First-principles data

- Zn4Ag4Ge (space group I4/mmm): BLYP computed band gap Eg 0.00 eV
- MgPt2Zn3 (space group P6/mmm): HISS computed band gap Eg 0.00 eV